PrZnSbO (No. 129) | DD-r2SCANH (remark: 4f levels left out) | theoretical VBM–CBM gap: 0.83 eV
K2NiP2 (No. 63) | HSE06 hybrid DFT | theoretical VBM–CBM gap: 1.85 eV
Cr2F5 (dichromium pentafluoride) (No. 15) | HSE06 hybrid DFT | theoretical VBM–CBM gap: 3.13 eV
Sr3TiNb4O15 (Pc) | DD-r2SCANH with spin-orbit coupling | theoretical VBM–CBM gap: 4.32 eV